First-principles data

crystal, case, functional, remark, stable charge with the Fermi level at the VBM of monoclinic HfO2 [e], stable charge with the Fermi level at the CBM of monoclinic HfO2 [e]
hydrogen at an interstitial site near the junction of monoclinic-phase HfO2(001) and amorphous SiO2, "in m-HfO2, 5.6 Å from interface 2, coordinated to 1 O for q = +1 and 3 Hf for q = -1", r2SCAN, one site in one model; shallow levels aren't counted; its depth differs with its charge, 1, -1